Calculated properties

Within r2SCAN+D3(BJ), a neutral Al interstitial in La5Ru3Al2 (I213) (40-atom cell, from the pure elements) (remark: doubtful) is found to have a defect formation energy of 1.78 eV.

Within optB88-vdW, a neutral Au vacancy in CaAuZn3 (C2/c) (30-atom cell, from the pure elements) (remark: doubtful: it includes the strain energy of another functional's geometry) is found to have a defect formation energy of 1.46 eV.

A neutral La vacancy (13-fold site) in La4Ni3Sb8 (P-4m2) (30-atom cell, from the pure elements) was studied in r2SCAN+rVV10, where its defect formation energy equals 4.69 eV.

Neutral antisite palladium on the silver sublattice in AgCu4PdSn2 (Pm, No. 6) (32-atom cell, chemical potentials of the pure elements) was studied in r2SCAN, where its defect formation energy equals -0.94 eV.